Computed values

PBEsol run on Ni2B [Fm-3m] finished: formation energy = -0.3 eV/atom [experiment: Ni2B (tetragonal, I4/mcm): formation enthalpy -63.8 kJ/mol, or -0.22 eV/atom (298 K)]
WC run on TaNbO5 (tantalum niobium oxide) [Cm] (remark: doubtful: it includes the strain energy of another functional's geometry) finished: formation energy = -2.7 eV/atom